Simulation summary

Compound  Space group  System  Method  Largest shift of a host atom [Å]
Al$_4$GaN$_5$  Cm  neutral interstitial fluorine, 50-atom supercell  r2SCAN  0.152
Ru2CuAl3  P4/mmm  neutral O interstitial, 24-atom cell  PBEsol  0.201
GaBa  R$\bar{3}$m  neutral interstitial gallium, 28-atom supercell  r2SCAN  0.108
YSO  Cmce  neutral interstitial copper, 36-atom supercell  r2SCAN  0.317
Y8CTe3S3  R-3m  neutral H interstitial, 30-atom cell  r2SCAN  0.112
SrSnGeO5  C2/c  neutral H interstitial, 32-atom cell  PBEsol  0.405
Ta3Mo2  R-3m  neutral Ta vacancy (next to 6 Mo and 8 Ta), 35-atom cell  r2SCAN  0.057
Rb2NaVF6  Fm-3m  neutral Na interstitial, 30-atom cell  PBEsol  0.575
potassium tantalate  Cmmm  neutral interstitial hydrogen, 30-atom supercell  r2SCAN  0.167
PtYAs  P6$_3$/mmc  neutral interstitial arsenic, 36-atom supercell  r2SCAN  0.791
SnCdAg$_2$S$_4$  Pm  neutral interstitial silver, 32-atom supercell  r2SCAN  0.382
La6CN2O3  C2/m  neutral La interstitial, 36-atom cell  r2SCAN  0.552